ZnSe/ZnS1−xSex (x = 0.75) heterojunction grown on MgS(001) / HSE06 + spin-orbit coupling / conduction band step from the first layer to the second layer 0.026 eV / valence band step from the second layer to the first layer 0.082 eV / calculated E_g(first layer) 2.323 eV / calculated E_g(second layer) 2.432 eV; vs observed: the interface of ZnS0.25Se0.75 with ZnSe: conduction band offset = 10 meV (in size), valence band offset = 170 meV, or 0.17 eV (in size)
KTaxNb1−xO3 (x = 0.5)/LaScO3 heterojunction grown on LaScO3(001) / a dielectric-dependent hybrid + spin-orbit coupling (remark: this method failed a lab check: barrier for electrons) / conduction band step from the first layer to the second layer 2.845 eV
InAs1−xPx (x = 0.5625)/InxGa1−xP (x = 0.9375) heterojunction grown on InP(001) / HSE06 + spin-orbit coupling / conduction band step from the first layer to the second layer 0.201 eV / valence band step from the second layer to the first layer 0.268 eV / calculated E_g(first layer) 0.896 eV / calculated E_g(second layer) 1.365 eV
CdxMg1−xSe (x = 0.375)/CdS1−xSex (x = 0.9375) heterojunction grown on GaSb(001) / HSE06 + spin-orbit coupling / conduction band step from the first layer to the second layer -0.711 eV / valence band step from the second layer to the first layer -0.368 eV / calculated E_g(first layer) 2.491 eV / calculated E_g(second layer) 1.412 eV